First-principles data

compound; space group; case; method; DOS within ~0.4 eV of E_F [states/eV per atom]
W3P; C2, monoclinic; As_P center, 1 of 8 replaced; PBEsol; 0.601